Simulation summary

When gaseous RuF3(NH2) (name: amidotrifluororuthenium) is calculated with binary-encounter-Bethe (BEB) theory on Hartree-Fock orbitals with an ωB97M-V threshold (remark: not checked against measurements; its ionization threshold is unsure; Hartree-Fock's electronic state may differ from DFT's; a ground state's spin is unsure), the total electron-impact ionization cross section at the peak is 9.11 Å² and the electron energy E_max at peak ionization cross section is 110 eV. We ran binary-encounter-Bethe (BEB) theory on Hartree-Fock orbitals with an ωB97M-V threshold on gaseous TaBr2 (name: tantalum dibromide) (remark: not checked against measurements; Hartree-Fock's electronic state may differ from DFT's; a ground state's spin is unsure) and found that its total electron-impact ionization cross section at the peak is 13.7 Å² and its electron energy E_max at peak ionization cross section is 60 eV. When gaseous SeF5 (name: selenium pentafluoride) is calculated with binary-encounter-Bethe (BEB) theory on Hartree-Fock orbitals with an ωB97M-V threshold (remark: not checked against measurements), the total electron-impact ionization cross section at the peak is 7.20 Å² and the electron energy E_max at peak ionization cross section is 125 eV. When gaseous InMe(NEtMe) (name: (ethylmethylamido)(methyl)indium) is calculated with binary-encounter-Bethe (BEB) theory on Hartree-Fock orbitals with an ωB97M-V threshold (remark: not checked against measurements), the total electron-impact ionization cross section at the peak is 17.8 Å² and the electron energy E_max at peak ionization cross section is 74 eV. When gaseous GaMe(SiMe3) (name: methyl(trimethylsilyl)gallium) is calculated with binary-encounter-Bethe (BEB) theory on Hartree-Fock orbitals with an ωB97M-V threshold (remark: not checked against measurements), the total electron-impact ionization cross section at the peak is 18.8 Å² and the electron energy E_max at peak ionization cross section is 68 eV. We ran binary-encounter-Bethe (BEB) theory on Hartree-Fock orbitals with an ωB97M-V threshold on gaseous Bi(vinyl) (name: vinylbismuth) (remark: not checked against measurements) and found that its total electron-impact ionization cross section at the peak is 10.2 Å² and its electron energy E_max at peak ionization cross section is 57 eV. We ran binary-encounter-Bethe (BEB) theory on Hartree-Fock orbitals with an ωB97M-V threshold on gaseous GeHI2 (name: diiodogermyl radical) (remark: not checked against measurements) and found that its total electron-impact ionization cross section at the peak is 14.3 Å² and its electron energy E_max at peak ionization cross section is 54 eV. We ran binary-encounter-Bethe (BEB) theory on Hartree-Fock orbitals with an ωB97M-V threshold on gaseous P(SiH3)2 (name: bis(silyl)phosphorus) (remark: not checked against measurements) and found that its total electron-impact ionization cross section at the peak is 12.7 Å² and its electron energy E_max at peak ionization cross section is 58 eV. We ran binary-encounter-Bethe (BEB) theory on Hartree-Fock orbitals with an ωB97M-V threshold on gaseous Si(OH)2(OMe) (name: dihydroxo(methoxo)silicon) (remark: not checked against measurements) and found that its total electron-impact ionization cross section at the peak is 10.2 Å² and its electron energy E_max at peak ionization cross section is 87 eV. When gaseous ClO2 (name: chlorine dioxide) is calculated with binary-encounter-Bethe (BEB) theory on Hartree-Fock orbitals with an ωB97M-V threshold (remark: not checked against measurements; its ionization threshold is unsure), the total electron-impact ionization cross section at the peak is 5.09 Å² and the electron energy E_max at peak ionization cross section is 98 eV. When gaseous MoO(OH) (name: hydroxooxomolybdenum) is calculated with binary-encounter-Bethe (BEB) theory on Hartree-Fock orbitals with an ωB97M-V threshold (remark: not checked against measurements; Hartree-Fock's electronic state may differ from DFT's), the total electron-impact ionization cross section at the peak is 7.59 Å² and the electron energy E_max at peak ionization cross section is 87 eV. When gaseous Sb(NMe2) (name: (dimethylamido)antimony) is calculated with binary-encounter-Bethe (BEB) theory on Hartree-Fock orbitals with an ωB97M-V threshold (remark: not checked against measurements; a ground state's spin is unsure), the total electron-impact ionization cross section at the peak is 12.6 Å² and the electron energy E_max at peak ionization cross section is 65 eV.